| crystal | space group | theory | position of the strongest Raman peak (HSE06) [cm-1] | HSE06 Raman efficiency of the most intense line above 50 cm⁻¹ [10⁻⁹ per cm and steradian] | HSE06-calculated total Raman efficiency S_tot for shifts above 50 cm⁻¹ without LO lines [10⁻⁹ per cm and steradian] | area of the dominant Raman line normalised to that of the whole spectrum, from the HSE06 hybrid functional [%] | highest Γ-point phonon frequency without LO–TO splitting (HSE06) [cm-1] |
|---|---|---|---|---|---|---|---|
| orthorhombic Mn2HF3 | C222 | HSE06 hybrid DFT | 882 | 16.9 | 60.3 | 28 | 1229 |